DFT results

anti-La2O3-type Mg3N2 by DFT-r2SCAN => lattice parameter a 3.413 Å, lattice parameter c 5.640 Å, calculated density 2.945 g/cm³, average nearest-neighbor distance ⟨d_NN⟩ 2.118 Å [measured: Mg3N2 (body-centred cubic, Ia-3): density = 2.71 g/cm³]
orthorhombic GaB3N4 (Imm2, no. 44), at 8 GPa by rev-vdW-DF2 => calculated minimum vertical band gap 1.928 eV
orthorhombic Y2FeNiGe4 (Amm2, no. 38) by SevenNet-0 (machine-learned potential) => formation energy -0.64 eV atom⁻¹
hexagonal Co3Cu (P-6m2, no. 187), +1.6% biaxial strain in the (0001) plane by DFT-PBEsol => average volume per atom 10.8 Å³ per atom
trigonal Y2Pt4PbGa (P-3m1, no. 164) by M06-SX => DOS within ~0.2 eV of E_F 0.398 states/eV per atom
PdAgCuS4 (Imma), at 6 GPa by WC => calculated E_gap 0.00 eV
trigonal SiSe2 (P-3m1, no. 164) by BEEF-vdW (remark: doubtful: it relaxed to a cell whose proportions differ from the given one's by over 8%) => ΔE relative to C2221 2.82 meV atom⁻¹
TiSnTeS3, two-dimensional crystal, on the lattice of ZrSnTeS3 by DFT-PBEsol (remark: doubtful) => WF 5.81 eV
orthorhombic Sc2VAsO8 (Amm2, no. 38), on the lattice of Sc2NbVO8 by DFT-HSE06 => calculated minimum vertical band gap 4.778 eV
orthorhombic CuNi2AuIn2 (Cmmm, no. 65) by DFT-r2SCAN => average volume per atom 17.1 Å³ per atom
tetragonal Ta5Se4 (I4/m, no. 87) by DFT-r2SCAN => formation energy -0.55 eV atom⁻¹
tetragonal Ta5MoSi2 (P-4m2, no. 115) by PET-OMat-S (machine-learned potential) => average volume per atom 16.5 Å³ per atom